Calculated properties

r²SCAN predicts that a (010)-oriented monoclinic YCuSTe surface (P21/c, #14) (film 7.4 angstroms in thickness) has a specific surface energy of 0.81 J m-2.

HSE gives a (11-20)-oriented hexagonal Sr2NiCuP2 surface (P-6m2, #187) (film 9.9 angstroms in thickness) (remark: doubtful: it includes the strain energy of another functional's geometry) a specific surface energy of 1.00 J m-2.